Y4Mg3Pt2 [P2/m] by r²SCAN => intensity reflection coefficient at 450 nm 48 %, intensity reflection coefficient at 550 nm 53 %, intensity reflection coefficient at 633 nm 54 %, intensity reflection coefficient at 650 nm 54 %
monoclinic MgSc3O [No. 8] by r²SCAN => density of states at the Fermi energy 0.76 per eV per atom
monoclinic C2H8CaO6P2 [No. 15] by r2SCAN+rVV10 shifted to the HSE06 gap => direct optical absorption onset E_onset at 1 μm⁻¹ 7.78 eV, calculated E_onset − Eg 0.41 eV, direct optical absorption onset E_onset at 10 μm⁻¹ 8.93 eV, coefficient of direct absorption for 589 nm light 0.00 per μm, ideal solar cell efficiency for a 0.5 μm thick absorber with direct absorption only 0.0 %
monoclinic VFeLaCaO6 [No. 7] by r2SCAN+U => mn* at 26° to the bc-plane normal 3.0 m_0, electron effective mass along b 3.1 m_0, effective mass mn* for electrons 6° away from [10−1] 3.3 m_0